Ta2W4Mo (space group R-3m), +2.4% [0001] uniaxial strain, lateral dimensions fixed / r²SCAN / avg. NN distance r_NN: 2.752 Å / shortest Mo–X distance (X in the first shell): 2.769 Å / distance from molybdenum to the furthest atom in its first coordination sphere: 2.828 Å
TbCuAs2 (space group P4/nmm), biaxially strained by +1.5% in the (001) plane, cell otherwise fixed / GGA-PBEsol / avg. NN distance r_NN: 2.677 Å / shortest Tb–X distance (X in the first shell): 2.948 Å / distance from terbium to the furthest atom in its first coordination sphere: 3.170 Å
MnRh5Cu2 (space group I4/mmm), biaxially strained by +1.6% in the (100) plane, cell otherwise fixed / r²SCAN / avg. NN distance r_NN: 2.652 Å / shortest Rh–X distance (X in the first shell): 2.643 Å / distance from rhodium to the furthest atom in its first coordination sphere: 2.708 Å
InGe2Te3 (space group Immm), biaxially strained by +3% in the (001) plane, cell otherwise fixed / r²SCAN / avg. NN distance r_NN: 3.038 Å / shortest Ge–X distance (X in the first shell): 3.010 Å / distance from germanium to the furthest atom in its first coordination sphere: 3.104 Å
WSSe, 2D form / r²SCAN / avg. NN distance r_NN: 2.455 Å / separation of the outermost nuclei along the surface normal: 3.223 Å / lattice parameter along the a axis: 3.248 Å / ⟨d⟩ from the W site to its 6 NNs: 2.473 Å
1T-hafnium disulfide (space group P-3m1), +2% [0001] uniaxial strain, lateral dimensions fixed / HSE06+D3 / avg. NN distance r_NN: 2.533 Å / shortest S–X distance (X in the first shell): 2.533 Å / distance from sulfur to the furthest atom in its first coordination sphere: 2.533 Å
Ti6C3S2 (space group C2/m), biaxially strained by +2% in the (100) plane, cell otherwise fixed / r²SCAN / avg. NN distance r_NN: 2.181 Å / shortest C–X distance (X in the first shell): 2.088 Å / distance from carbon to the furthest atom in its first coordination sphere: 2.192 Å
CeCdPO (space group R-3m), same cell size and shape as CeZnPO / GGA-PBEsol / avg. NN distance r_NN: 2.363 Å / ⟨d⟩ from the Cd site to its 4 NNs: 2.557 Å
SrPdCuZn (space group R3m), same cell size and shape as SrNiCuZn / r²SCAN / avg. NN distance r_NN: 2.608 Å / ⟨d⟩ from the Pd site to its 6 NNs: 2.541 Å
In4GaAlAs6 (space group Cm), biaxially strained by +1.6% in the (001) plane, cell otherwise fixed / r²SCAN / avg. NN distance r_NN: 2.581 Å / shortest In–X distance (X in the first shell): 2.641 Å / distance from indium to the furthest atom in its first coordination sphere: 2.664 Å
PbSn4Se5 (space group I4/m), same cell size and shape as PbSn4S5 / GGA-PBEsol / avg. NN distance r_NN: 2.868 Å / ⟨d⟩ from the Se site to its 6 NNs: 2.891 Å
LiScTaCoCu2Al3 (space group Pm), biaxially strained by +1.6% in the (001) plane, cell otherwise fixed / r²SCAN / avg. NN distance r_NN: 2.495 Å / shortest Li–X distance (X in the first shell): 2.680 Å / distance from lithium to the furthest atom in its first coordination sphere: 3.034 Å
ZnIn2SnN4 (space group Pm), on the lattice of ZnGa2SnN4 / r²SCAN / avg. NN distance r_NN: 1.966 Å / ⟨d⟩ from the In site to its 4 NNs: 2.044 Å
MgHg4Zn3Se8 (space group P3m1), same cell size and shape as MgHg4Zn3S8 / HSE / avg. NN distance r_NN: 2.430 Å / ⟨d⟩ from the Se site to its 4 NNs: 2.477 Å
Sr2Fe4GeP3 (space group Amm2), +1.5% [100]/[010] shear strain / r²SCAN / avg. NN distance r_NN: 2.385 Å / shortest Ge–X distance (X in the first shell): 2.305 Å / distance from germanium to the furthest atom in its first coordination sphere: 2.317 Å
In7GaSe4S4 (space group P3m1), biaxially strained by +3% in the (0001) plane, cell otherwise fixed / r2SCAN+D3(BJ) / avg. NN distance r_NN: 2.593 Å / shortest Ga–X distance (X in the first shell): 2.479 Å / distance from gallium to the furthest atom in its first coordination sphere: 2.632 Å
Nb4Co4SiGe3 (space group P-43m), on the lattice of V4Co4SiGe3 / GGA-PBEsol / avg. NN distance r_NN: 2.341 Å / ⟨d⟩ from the Nb site to its 4 NNs: 2.349 Å
Fe5Pt2PdNi2 (space group P4/mmm), +2.4% biaxial strain in the (100) plane, other dimensions held / GGA-PBEsol / avg. NN distance r_NN: 2.568 Å / shortest Fe–X distance (X in the first shell): 2.527 Å / distance from iron to the furthest atom in its first coordination sphere: 2.697 Å
La2AgAs2O (space group C2/m), +1.6% uniaxial strain along [001], other dimensions held / HSE / avg. NN distance r_NN: 2.494 Å / shortest La–X distance (X in the first shell): 2.377 Å / distance from lanthanum to the furthest atom in its first coordination sphere: 2.497 Å
Cd6LaSc (space group P4/mmm), biaxially strained by +1.6% in the (001) plane, cell otherwise fixed / r²SCAN / avg. NN distance r_NN: 3.090 Å / shortest La–X distance (X in the first shell): 3.234 Å / distance from lanthanum to the furthest atom in its first coordination sphere: 3.642 Å
Ba2GaSe (space group Cmcm), +4.5% [100]/[001] shear strain / r²SCAN / avg. NN distance r_NN: 3.112 Å / shortest Ba–X distance (X in the first shell): 3.225 Å / distance from barium to the furthest atom in its first coordination sphere: 3.579 Å
rock salt zinc oxide (space group Fm-3m), +1.5% [001] uniaxial strain, lateral dimensions fixed / HSE / avg. NN distance r_NN: 2.137 Å / shortest O–X distance (X in the first shell): 2.137 Å / distance from oxygen to the furthest atom in its first coordination sphere: 2.169 Å
Gd4BiSbN4 (space group P4/mmm), same cell size and shape as Gd4BiSbO4 / GGA-PBEsol / avg. NN distance r_NN: 2.479 Å / ⟨d⟩ from the N site to its 4 NNs: 2.216 Å
Ba2CN2Cl2 (space group C2/m), on the lattice of Eu2CN2Cl2 / GGA-PBEsol / avg. NN distance r_NN: 2.077 Å / ⟨d⟩ from the Ba site to its 3 NNs: 2.583 Å
Cs3RbOI2 (space group Immm), same cell size and shape as Cs3RbOBr2 / HSE / avg. NN distance r_NN: 3.071 Å / ⟨d⟩ from the I site to its 9 NNs: 3.916 Å
Ti3Cu5 (space group Cmmm), same cell size and shape as Ti3Co5 / GGA-PBEsol / avg. NN distance r_NN: 2.454 Å / average first-shell bond length around the Cu site: 2.577 Å
Au3In (space group Pmmn), +2.25% shear strain between [010] and [100] / r²SCAN / avg. NN distance r_NN: 2.893 Å / shortest In–X distance (X in the first shell): 2.886 Å / distance from indium to the furthest atom in its first coordination sphere: 3.037 Å
Co5Ru4 (space group I4/mmm), same cell size and shape as Co5Pt4 / r²SCAN / avg. NN distance r_NN: 2.595 Å / ⟨d⟩ from the Ru site to its 12 NNs: 2.649 Å
NiF3 (space group Pm-3m), on the lattice of TiF3 / GGA-PBEsol / avg. NN distance r_NN: 1.952 Å / ⟨d⟩ from the Ni site to its 6 NNs: 1.952 Å
orthorhombic tridymite (SiO2) (space group C2221), +3.6% shear strain between [001] and [100] / HSE / avg. NN distance r_NN: 1.606 Å / shortest O–X distance (X in the first shell): 1.602 Å / distance from oxygen to the furthest atom in its first coordination sphere: 1.611 Å
beta-lead(II) oxide (space group Pbcm), +1.6% [001] uniaxial strain, lateral dimensions fixed / HSE06+D3 / avg. NN distance r_NN: 2.215 Å / shortest Pb–X distance (X in the first shell): 2.215 Å / distance from lead to the furthest atom in its first coordination sphere: 2.492 Å
nickel monophosphide (NiP) (space group Pnma), same cell size and shape as RuP / r²SCAN / avg. NN distance r_NN: 2.362 Å / ⟨d⟩ from the Ni site to its 6 NNs: 2.386 Å